Simulation summary

According to r²SCAN, orthorhombic Ba₃Ga₂Sn₂ (No. 71) has a formation energy of -0.74 eV/atom.
At the r²SCAN level, Lu4Ni2C5 (Pmm2) shows a formation energy of -0.51 eV/atom.
According to HSE06, tetragonal Mg₄Fe₂TiO₈ (No. 139) has a formation energy of -2.52 eV/atom.
According to r2SCANh, M-fergusonite LuNbO₄ has a formation energy of -3.45 eV/atom.
At the r²SCAN level, tetragonal Ni₂BeAl (No. 123) shows a formation energy of -0.52 eV/atom.
According to r2SCAN+rVV10, trigonal La₂RuI₂ (No. 164) has a formation energy of -1.00 eV/atom.
At the r2SCAN+rVV10 level, K3YF6 (Fm-3m) shows a formation energy of -3.52 eV/atom.
According to r2SCAN+U, rhombohedral InAsF₆ (No. 166) has a formation energy of -2.27 eV/atom.
According to PBE, Fe5Pd3B (P-62m) has a formation energy of 0.06 eV/atom.
At the r²SCAN level, orthorhombic MnIr₂ (No. 62) shows a formation energy of -0.29 eV/atom.
According to HSE06, monoclinic K₂TeO₃ (No. 8) has a formation energy of -1.46 eV/atom.
At the r²SCAN level, NiFeF5 (P-1) shows a formation energy of -2.43 eV/atom.